According to HSE06, BeCd₂Zn₅Te₈ (R3m) has an energy of formation of -0.56 eV/atom.
At the HSE06 level, NaMgAu2In2 (P-3m1) shows an energy of formation of -0.35 eV/atom.
At the PBEsol level, In₂Ga₂P₃Sb (Cmm2) shows an energy of formation of -0.18 eV/atom.
At the vdW-DF-C09 level, K₂ZnGeO₄ (I4̄) shows an energy of formation of -1.86 eV/atom.
At the WC level, Ca₂HgO₃ (R3̄m) shows an energy of formation of -2.27 eV/atom.
At the PET-OMat-S (machine-learned potential) level, V₂PdC (R3m) shows an energy of formation of -0.46 eV/atom.
At the HSE06 level, TaNbC₂ (R3m) shows an energy of formation of -0.68 eV/atom.
According to MACE-MPA-0+D3(BJ) (machine-learned potential), Al₄GeAs₂Se (I4̄2m) has an energy of formation of -0.34 eV/atom.